First-principles data

stepped silicon (001)-(2×1) surface, rebonded SB edge structure, all other surface sites capped by H, reaction SiH3Cl(g) → SiH3* + Cl* (dissociative adsorption) at the two atoms of the upper terrace's last dimer (bare Si and bare Si), 4.73 nm² surface cell; RPBE//r2SCAN+rVV10 (remark: not checked against measurements); adsorption energy before reaction (negative if bound) 0.09 eV; reaction energy (from the separated reactants to the product) -1.80 eV
α-cristobalite SiO<sub>2</sub>(101) terminated by 4.9 non-geminal single silanol groups per nm², reaction O-H* + HfBr4 → O-HfBr3* + HBr (first ligand exchange), 1.63 nm² surface cell; rev-vdW-DF2//r2SCAN+rVV10 (remark: not checked against measurements); adsorption energy before reaction (negative if bound) -0.83 eV; reaction energy (from the separated reactants to the separated products) -0.41 eV; reaction energy (from the separated reactants to the separated products, at the best site found) -0.49 eV; reaction energy (from the separated reactants to the adsorbed products, before desorption) -0.64 eV; desorption energy of the gaseous product 0.24 eV